DFT results

Calculations on trigonal GdYAg₂O₄ (P-3m1, No. 164) with r2SCAN meta-GGA yield an average Bader volume of Ag of 24.3 Å³, an average Bader volume of Gd of 14.7 Å³, an average Bader volume of Y of 12.8 Å³ and an average Bader volume of O of 14.7 Å³.

Calculations on triclinic C₁₃H₆CrO₅ (P-1, No. 2) with r²SCAN+rVV10 yield an average Bader volume of Cr of 9.0 Å³, an average Bader volume of H of 5.8 Å³, an average Bader volume of C of 9.8 Å³ and an average Bader volume of O of 18.8 Å³.

With r2SCAN meta-GGA, we obtain for tetragonal CeScO₂Se (P4mm, No. 99) an average Bader volume of Ce of 18.8 Å³, an average Bader volume of Sc of 9.8 Å³, an average Bader volume of O of 15.0 Å³ and an average Bader volume of Se of 36.8 Å³.

With r2SCAN meta-GGA, we obtain for NiP4 (P21/c) an average Bader volume of Ni of 11.2 Å³ and an average Bader volume of P of 16.1 Å³.

Calculations on tetragonal HfZr₁₂In₃ (P4/mmm, No. 123) with r2SCAN meta-GGA yield an average Bader volume of Hf of 24.7 Å³, an average Bader volume of Zr of 20.8 Å³ and an average Bader volume of In of 29.0 Å³.

With r2SCAN meta-GGA, we obtain for HfTi2Rh5 (Pbam) an average Bader volume of Hf of 11.9 Å³, an average Bader volume of Ti of 9.4 Å³ and an average Bader volume of Rh of 17.9 Å³.

Calculations on rhombohedral NaPbI₃ (R3c, No. 161) with r²SCAN+rVV10 yield an average Bader volume of Na of 10.1 Å³, an average Bader volume of Pb of 27.1 Å³ and an average Bader volume of I of 53.4 Å³.

Calculations on rhombohedral PtAg₆Au₈ (R-3, No. 148) with r2SCAN meta-GGA yield an average Bader volume of Pt of 17.9 Å³, an average Bader volume of Ag of 16.3 Å³ and an average Bader volume of Au of 18.6 Å³.

Calculations on rhombohedral Y₂SnC (R-3m, No. 166) with r2SCAN meta-GGA yield an average Bader volume of Y of 15.8 Å³, an average Bader volume of Sn of 37.9 Å³ and an average Bader volume of C of 20.5 Å³.

Calculations on CaNiIn6 (P4/mmm) with r2SCAN meta-GGA yield an average Bader volume of Ca of 16.9 Å³, an average Bader volume of Ni of 16.4 Å³ and an average Bader volume of In of 26.8 Å³.

Calculations on monoclinic C₁₇H₁₆HgO₂S₂ (P2₁, No. 4) with r²SCAN+rVV10 yield an average Bader volume of Hg of 23.8 Å³, an average Bader volume of H of 6.4 Å³, an average Bader volume of C of 10.5 Å³, an average Bader volume of O of 14.7 Å³ and an average Bader volume of S of 24.4 Å³.

Calculations on Sr2IrSi (Amm2) with r2SCAN meta-GGA yield an average Bader volume of Sr of 21.7 Å³, an average Bader volume of Ir of 40.2 Å³ and an average Bader volume of Si of 27.2 Å³.